First-principles data

monoclinic InO12Rh4Y3 (Pm, no. 6), gap: HSE06
functional: Meep, on r2SCAN with the gap of HSE06
mask-induced best-focus difference between two pitches: 12.1 nm
photomask dense-line image contrast: 100 %

hexagonal FePPd (P-62m, no. 189), gap: HSE06
functional: Meep, on r2SCAN
mask-induced best-focus difference between two pitches: 5.3 nm
photomask dense-line image contrast: 97.7 %

ZrSnS (P4/nmm), gap: HSE06
functional: an index that was given by hand
remark: with an index that was given by hand
mask-induced best-focus difference between two pitches: 5.3 nm
thickness for OD 3 at 193 nm: 52 nm
photomask dense-line image contrast: 97.1 %
film RI at 193 nm: 2.20
193 nm k value of the film: 2.00

AgSn2As3 (Cc), gap: HSE06
functional: an index that was given by hand
remark: with an index that was given by hand
mask-induced best-focus difference between two pitches: 11.9 nm
thickness for OD 3 at 193 nm: 38 nm
photomask dense-line image contrast: 91.1 %
film RI at 193 nm: 1.24
193 nm k value of the film: 2.90

hexagonal Al3IrNb2 (P63/mmc, no. 194), gap: HSE06
functional: Meep, on PBEsol
mask-induced best-focus difference between two pitches: 6.4 nm
photomask dense-line image contrast: 95.7 %

cubic AlRhRuZr (F-43m, no. 216), gap: HSE06
functional: Meep, on r2SCAN
mask-induced best-focus difference between two pitches: 9.1 nm
photomask dense-line image contrast: 93.0 %

tetragonal AlIn3Na4Te8 (P-4, no. 81), gap: HSE06
functional: Meep, on r2SCAN+rVV10 with the gap of HSE06
mask-induced best-focus difference between two pitches: 6.3 nm
photomask dense-line image contrast: 95.1 %

tetragonal AsRh4Sc3Te3Ti (P-42m, no. 111), gap: HSE06
functional: Meep, on r2SCAN with the gap of HSE06
mask-induced best-focus difference between two pitches: 5.8 nm
photomask dense-line image contrast: 96.3 %